Calculated properties

1. Sr2Ag2Al (Immm): HSE12s lowest zone-centre optic mode frequency (negative when imaginary) 74.74 cm-1
2. Pd2Ag2Al (I4/mmm): PET-MAD-S 1.6 (machine-learned potential) lowest zone-centre optic mode frequency (negative when imaginary) 82.79 cm-1
3. ScZrRuZn (F-43m): DFT-PBEsol lowest zone-centre optic mode frequency (negative when imaginary) 101.2 cm-1, λep 0.629, mean free path of electrons at 300 K 2.994 nm
4. HgRhNiIn (F-43m): DFT-r2SCAN lowest zone-centre optic mode frequency (negative when imaginary) 112.8 cm-1
5. NbGa (Cmcm): PET-OMAD-S (machine-learned potential) lowest zone-centre optic mode frequency (negative when imaginary) 91.86 cm-1
6. Hf3Ge3N8 (R-3m): DFT-r2SCAN lowest zone-centre optic mode frequency (negative when imaginary) 96.61 cm-1, one-third of the trace of the high-frequency dielectric tensor 7.681, mean long-wavelength refractive index 2.772, refractive index difference ne − no -0.015
7. V2MoAu (P4/nmm): MACE-MPA-0 (machine-learned potential) lowest zone-centre optic mode frequency (negative when imaginary) 55.72 cm-1
8. MnNi5 (Cmmm), +1.12% shear deformation between [100] and [010]: DFT-r2SCAN lowest zone-centre optic mode frequency (negative when imaginary) 188.6 cm-1
9. AgBrCl (P21/m): r2SCAN+D3(BJ) lowest zone-centre optic mode frequency (negative when imaginary) 29.57 cm-1
10. SnSbSe3 (R-3): SevenNet-0+D3(BJ) (machine-learned potential) (remark: doubtful: it relaxed to a cell whose proportions differ from the given one's by over 8%) lowest zone-centre optic mode frequency (negative when imaginary) -39.06 cm-1
11. In4NAs3 (R3m): DFT-r2SCAN lowest zone-centre optic mode frequency (negative when imaginary) 34.51 cm-1
12. ordered Sc0.6Al0.4N (R-3m), (0001) biaxial strain, ε = +2%: DFT-PBEsol lowest zone-centre optic mode frequency (negative when imaginary) 117.1 cm-1
13. L11 PtPd: DFT-r2SCAN lowest zone-centre optic mode frequency (negative when imaginary) 102.0 cm-1
14. elpasolite K2LiAlH6, at 4.5 gigapascals: DFT-PBEsol lowest zone-centre optic mode frequency (negative when imaginary) 176.7 cm-1, one-third of the trace of the high-frequency dielectric tensor 3.813, mean long-wavelength refractive index 1.953, refractive index difference ne − no 0.000
15. ordered Cd0.5Hg0.5Te (R3m): DFT-r2SCAN lowest zone-centre optic mode frequency (negative when imaginary) 18.20 cm-1
16. K2VI3F (Immm): DFT-r2SCAN lowest zone-centre optic mode frequency (negative when imaginary) 35.49 cm-1
17. cubic tungsten trioxide: DFT-PBEsol lowest zone-centre optic mode frequency (negative when imaginary) -249.3 cm-1
18. GeC (germanium carbide) (P42/mnm), at the lattice parameters of SiC: GAM lowest zone-centre optic mode frequency (negative when imaginary) -115.3 cm-1
19. Ba2Cu2Cd2S5 (C2/m): PET-OMAD-S+D3(BJ) (machine-learned potential) lowest zone-centre optic mode frequency (negative when imaginary) 25.94 cm-1
20. ordered Zr4Al0.5Ga0.5 (P4/m): PET-OMat-S (machine-learned potential) lowest zone-centre optic mode frequency (negative when imaginary) 75.38 cm-1
21. Sr2GeO4 (strontium orthogermanate) (P21/m): DFT-PBEsol lowest zone-centre optic mode frequency (negative when imaginary) -39.78 cm-1, one-third of the trace of the high-frequency dielectric tensor 3.333, mean long-wavelength refractive index 1.826
22. TaRh2B4 (Immm), uniaxially strained by -1.5% along [001]: SevenNet-0 (machine-learned potential) (remark: doubtful: it relaxed to a cell whose proportions differ from the given one's by over 8%) lowest zone-centre optic mode frequency (negative when imaginary) -175.5 cm-1
23. Zn3PdAg (C2/c): PET-OMAD-S (machine-learned potential) lowest zone-centre optic mode frequency (negative when imaginary) 31.31 cm-1
24. BaCdS2O8 (R-3): DFT-r2SCAN lowest zone-centre optic mode frequency (negative when imaginary) 82.63 cm-1, one-third of the trace of the high-frequency dielectric tensor 2.798, mean long-wavelength refractive index 1.673, refractive index difference ne − no -0.018